DFT results

At the r2SCAN meta-GGA level, the point defect La_{Si} in alpha-Si3N4 (at the 6c position, 4 × N at ⟨d⟩ = 1.74 Å) (remark: the spin is unsure; this charge state isn't settled) shows a La site-projected magnetic moment inside the PAW augmentation sphere, defect charge +2 of 0.01 μ_B.